formula & space group & case & method & calculated E_gap [eV] \\
\hline
In₃GaSe₃S & P3m1 & - & B3LYP & 1.59 \\
CoNi₂Ru & P3m1 & - & DFT (LDA) & 0.00 \\
PdZn & R-3m & - & DFT-PBE & 0.00 \\
Zn₂CdSe₃ & Cmc2₁ & same cell size and shape as Zn₂CdS₃ & HSE06@PBE & 2.57 \\